{"compound": "orthorhombic AgAuBaGa₂", "space_group": "Imm2", "method": "DFT-r2SCAN", "spectral position of the reflectivity minimum [nm]": 500, "reflectivity at the bottom of the spectral dip [%]": 56}
{"compound": "rhombohedral Ca₂IrZn", "space_group": "R3m", "method": "r²SCAN+rVV10", "spectral position of the reflectivity minimum [nm]": 580, "reflectivity at the bottom of the spectral dip [%]": 48}
{"compound": "Rh3IrGa4", "space_group": "P4/mmm", "method": "DFT-r2SCAN", "spectral position of the reflectivity minimum [nm]": 670, "reflectivity at the bottom of the spectral dip [%]": 44}
{"compound": "Sr2Au3Al4Sn", "space_group": "P-4m2", "method": "DFT-r2SCAN", "spectral position of the reflectivity minimum [nm]": 410, "reflectivity at the bottom of the spectral dip [%]": 49}
{"compound": "orthorhombic HfMoN₂", "space_group": "Pnma", "method": "DFT-r2SCAN", "spectral position of the reflectivity minimum [nm]": 720, "reflectivity at the bottom of the spectral dip [%]": 39}
{"compound": "cubic InPdRhZn", "space_group": "F4̄3m", "method": "DFT-r2SCAN", "spectral position of the reflectivity minimum [nm]": 700, "reflectivity at the bottom of the spectral dip [%]": 52}
{"compound": "cubic Ba₃NiSr", "space_group": "Pm3̄m", "method": "DFT-r2SCAN", "spectral position of the reflectivity minimum [nm]": 480, "reflectivity at the bottom of the spectral dip [%]": 51}
{"compound": "Ca2ZrRh4As3", "space_group": "P-4m2", "method": "DFT-r2SCAN", "spectral position of the reflectivity minimum [nm]": 740, "reflectivity at the bottom of the spectral dip [%]": 42}
{"compound": "tetragonal CuTe₄Y₅", "space_group": "I4/m", "method": "r²SCAN+rVV10", "spectral position of the reflectivity minimum [nm]": 500, "reflectivity at the bottom of the spectral dip [%]": 24}
{"compound": "hexagonal CdDyGa", "space_group": "P6̄2m", "method": "DFT-r2SCAN", "spectral position of the reflectivity minimum [nm]": 570, "reflectivity at the bottom of the spectral dip [%]": 53}
{"compound": "orthorhombic CNiTi₃", "space_group": "Cmcm", "method": "DFT-r2SCAN", "spectral position of the reflectivity minimum [nm]": 500, "reflectivity at the bottom of the spectral dip [%]": 44}
{"compound": "rhombohedral CaCdO₈Tl₄", "space_group": "R3m", "method": "DFT-r2SCAN", "spectral position of the reflectivity minimum [nm]": 390, "reflectivity at the bottom of the spectral dip [%]": 14}
{"compound": "orthorhombic RhScZn", "space_group": "Cmcm", "method": "DFT-r2SCAN", "spectral position of the reflectivity minimum [nm]": 460, "reflectivity at the bottom of the spectral dip [%]": 42}
{"compound": "tetragonal Ag₅La₄Sb₇", "space_group": "I4̄2m", "method": "r²SCAN+rVV10", "spectral position of the reflectivity minimum [nm]": 540, "reflectivity at the bottom of the spectral dip [%]": 43}
{"compound": "cubic NiRhTa₆", "space_group": "Pm3̄", "method": "DFT-r2SCAN", "spectral position of the reflectivity minimum [nm]": 560, "reflectivity at the bottom of the spectral dip [%]": 64}
{"compound": "tetragonal AlMn₂V₃", "space_group": "P4mm", "method": "DFT-r2SCAN", "spectral position of the reflectivity minimum [nm]": 620, "reflectivity at the bottom of the spectral dip [%]": 52}